GGA-PBEsol predicts that cotunnite-type MgH$_2$ has a calculated band gap of 1.72 eV.
SevenNet-0 (machine-learned potential) predicts that the calcium beryllium fluoride Ca$_2$BeF$_6$ in No. 71 has a V/N of 12.3 Å^3/atom.
rev-vdW-DF2 gives BN in No. 187 (+2.25% shear deformation between [1$\bar{1}$00] and [0001]) (remark: doubtful: differences from other cells or methods may come from unequal k-meshes, smearings or other settings) a softest optical mode frequency at q = 0 (negative if unstable) of 49.34 1/cm.
GGA-PBEsol predicts that the Na-Au compound NaAu$_5$ in No. 191 (remark: doubtful) has a c-axis length of 4.518 Å.
SCAN predicts that NbAg in Cmmm has a V/N of 17.4 Å^3/atom.
GGA-PBE predicts that the Fe-Co-Pd compound FeCoPd$_2$ in No. 216 has a density of states N(E) averaged over approximately E$_F$ ± 0.2 eV of 1.035 states/eV per atom, a Fermi-surface average of v$_F$ of 2.629 10⁵ m/s, a spin polarisation in the vicinity of the Fermi level of -68.64 % and a highest spin moment of any atom of 3.060 μB.
GGA-PBE gives Co7Sn4 in P-6m2 a formation enthalpy of 0.12 eV atom⁻¹.
rev-vdW-DF2 predicts that B$_2$NSb in No. 164 has a calculated band gap of 0.00 eV.
LAK gives Nb$_4$C$_3$N in No. 187 a calculated band gap of 0.00 eV.
PBE+D3(BJ) gives ZnCdCl$_2$Br$_2$ in No. 8 (ε$_{biax}$ = +3% in the (100) plane, all other strains zero) an E$_{strain}$ of 9.867 meV/atom and an average in-plane normal stress (+ tensile, − compressive) of 2.192 GPa.
HSE06@PBE predicts that the gallium oxide Ga$_2$O$_3$ in No. 152 has a calculated band gap of 3.46 eV. In experiments on Ga2O3 (monoclinic, C2/m), the band gap is 4.9 eV.
DFT-LDA predicts that Cs2LiSbI6 in P4/mmm has a V/N of 39.9 Å^3/atom.
GGA-PBEsol gives ordered SnSe$_{0.25}$Te$_{0.75}$ in No. 123 a G$_H$ of 29.83 GPa, an E$_{VRH}$ of 74.31 GPa, an elastic stiffness constant C$_{11}$ of 85.64 GPa, an elastic stiffness constant C$_{12}$ of 53.55 GPa, an elastic stiffness constant C$_{13}$ of 5.01 GPa and an elastic stiffness constant C$_{33}$ of 139.5 GPa.
GGA-PBE predicts that GaAlAs2 in Cm (P1 order) has a V/N of 23.6 Å^3/atom.
DFT-LDA predicts that defect chalcopyrite CdIn2Te4 in I-4 (+0.8% uniaxial strain along [001]) has an electron band mass of 0.08 m_e. Experimentally, unstrained CdIn2Te4 (I-4) has an electron mass of 0.15 m_e (approximate, nearly independent of composition across the CdIn2Se4-CdIn2Te4 alloys, thermoelectric power).
r2SCAN meta-GGA gives In$_2$ZnP$_2$I$_2$ in No. 160 a density of states N(E) averaged over approximately E$_F$ ± 0.4 eV of 0.311 states/eV per atom.
DFT-LDA gives the zirconium tin telluride ZrSn$_3$Te$_8$ in No. 164 (remark: doubtful: it includes the strain energy of another functional's geometry) a formation enthalpy of -0.23 eV atom⁻¹.
rVV10 predicts that W2SSe3 in P3m1 (+0.75% uniaxial strain along [1-100]) has an E$_{strain}$ of 0.533 meV/atom and a uniaxial stress (tension positive) of 1.307 GPa.
GGA-PBEsol predicts that the calcium hafnium molybdenum oxide CaHfMoO$_6$ in No. 149 has an electron band mass of 1.66 m_e.
GGA-PBE gives terbium manganese nickel boride (Tb₃MnNiB₆) in P6₃/m a cell parameter a of 8.483 Å and a c-axis length of 5.017 Å.
PET-OMat-S (machine-learned potential) gives the vanadium zirconium nitride VZr$_3$N$_4$ in No. 65 (remark: without LO-TO splitting) a top zone-centre optical mode of 568 1/cm.
PBE+U gives Li4TiFe3O8 in C2/m a highest spin moment of any atom of 4.270 μB.
PET-MAD-S 1.6+D3(BJ) (machine-learned potential) predicts that LuY2Ni3Sb3 in P3m1 has a V/N of 20.4 Å^3/atom.
GGA-PBEsol gives Fe3Co6InAl2 in Immm (-3.6% biaxial strain in the (001) plane) a net magnetic moment μ of 1.23 μB/atom.